Simulation summary

Q: What does r2SCAN + Kubo-Greenwood on PBEsol geometries give for randomly placed Nb atoms on Ti sites in TiSi2 in Fddd (6.2 per 100 lattice sites, or 19% of the Ti sites, atoms at rest, averaged over directions) (remark: the extrapolation to zero broadening is over 20% unsure)?
A: The residual resistivity is 10.6 μΩ cm and the residual resistivity per defect concentration is 1.7 μΩ cm per % of sites.

Q: What does r2SCAN+rVV10 give for the band of the bend of OH bonded to two Al and Hf (the higher in wavenumber of 2 such; 2 modes per cell) at the reacting site before the step O-H* + O-Hf(OH)3* → (O)2Hf(OH)2* + H2O (earlier: HfCl4 binds at O-H and loses Cl as HCl, then H2O replaces the grafted group's Cl with OH, releasing HCl (three times)) on hydroxylated α-Al2O3(0001) slab bearing 15.3 bridging OH per square nanometer of surface (supercell cross-section 1.4 nm²) (remark: such values missed their lab check in r2SCAN+rVV10)?
A: The harmonic wavenumber (intensity-weighted mean) is 1081 cm-1 and the harmonic wavenumber with D in place of H is 810 cm-1.

Q: What does BEEF-vdW on rev-vdW-DF2 geometries give for an ordered monolayer of the carboxylic acid C12H24O3 (R-COOH → RCOO* + H*, R = 11-hydroxyundecyl, H* on a surface anion) on bare TiO2(110) in the rutile structure (Γ = 3.49 molecules nm⁻², 2/cell) (remark: not checked against measurements; sensitive to the slab's thickness)?
A: The reaction energy per molecule (from the uncoated surface and the gas, negative if favourable) is -1.98 eV.

Task: estimate the r²SCAN result for a cadmium-for-zinc substitution in ordered Mg0.5Zn0.5O in No. 26 (chemically ordered alloy).
Answer: Bader charge of the Cd atom (defect charge 0) 1.17 e

Q: What does PW6B95-D3(BJ)//ωB97X-D3(BJ) give for gaseous Mo(NH2NH)I3 (remark: the singlet is spin-contaminated, so the true gap may be twice this)?
A: The energy of the singlet relative to the triplet is 29.5 kJ/mol.

Q: What does DD-PBE0 give for O_i in a-In2O3 (site hosting a peroxo group at defect charge 0, each O bound to two In (2.12, 2.20 Å for one and 2.17, 2.21 Å for the other), Fermi level at the bottom of the conduction band, with respect to 1/2 O2) (remark: a learned potential made the glass; not checked against measurements, and a related check on crystals missed; a single hole may be bound too weakly; one site in one model; includes a lasting rearrangement of the glass)?
A: The formation energy (charge -1) is 0.41 eV.

Task: estimate the r2SCAN with HSE06 band edges result for an iridium-for-cerium substitution in fluorite ceria (remark: a charge may not be stable).
Answer: zero phonon line (hole capture at charge 0) 2.24 eV, relaxation energy (hole capture at charge 0) 1.58 eV, mean phonon energy (hole capture at charge 0) 21 meV, lower bound on the Huang Rhys factor (hole capture at charge 0) 76.7 and classical barrier to nonradiative capture (hole capture at charge 0) 0.07 eV

Q: What does optB88-vdW//rev-vdW-DF2 give for a single I atom bound to the Ir(111) slab already carrying 1.9 C2H5C5H4 fragments per nm² (cell cross-section 1.61 nm^2) (remark: the same calculation in rev-vdW-DF2 missed its lab check on clean surfaces)?
A: The adsorption energy (negative if bound) is -2.81 eV.

Q: What does PBEsol on r2SCAN geometries give for an indium-for-nitrogen substitution in TiAlN2 in No. 141 (chemically ordered alloy) (remark: not checked against measurements)?
A: The solution energy (against bulk In and N2) is 13.37 eV.

Task: estimate the binary-encounter-Bethe (BEB) theory on G0W0 levels//ωB97X-D3(BJ) result for gaseous Mo(O)H2 (name: dihydridooxomolybdenum) (remark: not checked against measurements).
Answer: peak total electron-impact ionization cross section 7.57 Å² and electron energy at the peak of the ionization cross section 76 eV

Task: estimate the r2SCAN on HSE06 geometries result for a zirconium-for-hafnium substitution paired with a scandium-for-hafnium substitution in monoclinic hafnium oxide (charge 0, spin 1/2, about C1 symmetry, nucleus: O with 2 Hf at 2.14 to 2.23 Å and 1 Sc at 2.19 Å, with the most spin).
Answer: quadrupole coupling eQVzz/h of ¹⁷O -11.7 MHz and net spin on the atom (in its Voronoi cell) 0.685 electrons

Task: estimate the ωB97M-V/SMD//B3LYP-D4 result for the second intermediate in the aqueous cleavage of the Si-Ge bond of Si(OH)2F-GeH3 (a cluster model of SiGe) by OH⁻ (3 further explicit waters, etchant at 1 mol/L, associative path; at this point: with the bond broken and a new group on the center).
Answer: intrinsic atomic orbital charge on the central Si 1.99 e and intrinsic atomic orbital charge on the leaving Ge -0.36 e

Q: What does r2SCAN+rVV10 give for the band of the scissor of NH2 bonded to Hf and Si (mixed with the scissor of NH2 bonded to Hf; scissor of NH2 bonded to Si; 2 modes per cell) at the reacting site before the step N-H* + N-Hf(NH2)3* → (N)2Hf(NH2)2* + NH3 (earlier: HfCl4 binds at N-H and loses Cl as HCl, then NH3 replaces the grafted group's Cl with NH2, releasing HCl (three times)) on β-Si3N4(0001) surface terminated with 6.0 NH2 and 6.0 NH per nm² (supercell cross-section 1.5 nm²) (remark: not checked against measurements)?
A: The infrared intensity (per cell, field normal to the surface) is 0.2 km/mol.

Task: estimate the LAK with a full core hole on r2SCAN geometries result for an O atom (of a hydroxyl; neighbours Ga at 2.05 Å (which has 6 O), In at 2.26 Å (5 O), In at 2.34 Å (6 O); H at 0.991 Å; 0.99 Å from the defect) at interstitial H (charge +1; as a hydroxyl; nearest metals Ga at 2.7 Å, In at 2.7 Å, In at 2.8 Å, In at 2.9 Å and In at 3.0 Å) in amorphous In-Ga-Zn oxide (In:Ga:Zn = 4:1:1) (remark: such values missed their lab check; a learned potential made the glass; includes a lasting rearrangement of the glass).
Answer: shift of the onset of the O K-edge absorption (relative to the same atom without the defect) 2.01 eV and shift of the centroid of the O K-edge absorption (relative to the same atom without the defect) 1.01 eV

Task: estimate the r2SCAN ΔSCF on r2SCAN+rVV10 geometries result for a C atom (in C5H5; bonded to H and 2 C; C-C 1.41 Å) of reacted NiCp2 (split into C5H5Ni (on N) and C5H5 (on Ti)) on clean (100)-oriented TiN surface (coverage = 0.86/nm2) (remark: not checked against measurements; other products may be lower).
Answer: core-level C 1s binding-energy shift (relative to C bonded to 4 H in gaseous CH4, after adding the adsorbate-free surface's work function) -3.89 eV, initial-state part of the C 1s shift (relative to C bonded to 4 H in gaseous CH4, after adding the adsorbate-free surface's work function) -0.16 eV and final-state (screening) part of the C 1s shift (relative to C bonded to 4 H in gaseous CH4, after adding the adsorbate-free surface's work function) -3.73 eV

Task: estimate the r2SCAN+rVV10 result for the band of the antisymmetric deformation of SiH3 bonded to O (the lower in wavenumber of 2 such; one mode per cell) at the reacting site before the step O-SiH3* + H2O → O-SiH2(OH)* + H2 (earlier: SiH3(NiPr2) binds at O-H and loses NiPr2 as HNiPr2) on a-InGaZnO4 (6.9 OH/nm²) (supercell cross-section 1.2 nm²) (remark: such values missed their lab check in r2SCAN+rVV10; one small patch, and a learned potential made the glass).
Answer: harmonic wavenumber 937 cm-1 and harmonic wavenumber with D in place of H 679 cm-1